Calculated properties

sapphire (alumina), Ru interstitial defect (Ru_i), charge -1, spin 1/2, about C1 symmetry, nucleus: Al with 6 O at 1.86 to 2.05 Å, 2.88 Å from the atom with the most spin
functional: HSE06
remark: this charge is never the stable one
²⁷Al quadrupolar coupling constant: -7.04 MHz
η: 0.57
net spin within the atom's Voronoi cell: 0.015 electrons
site-projected net spin of s character (PAW sphere): -0.001 electrons
d-orbital spin population in the atom's PAW sphere: 0.003 electrons

wurtzite aluminum nitride (P6_3mc, no. 186), defect pair of a Hf atom occupying an Al lattice site and a vacancy on the N sublattice (Hf_Al–V_N), charge 0, spin 1, about Cs symmetry, nucleus: Al with 4 N at 1.87 to 1.90 Å, 5.31 Å from the atom with the most spin, mean of 2 alike
functional: DD-PBE0 on HSE06 geometries
²⁷Al quadrupolar coupling constant: 1.92 MHz
net spin within the atom's Voronoi cell: 0.009 electrons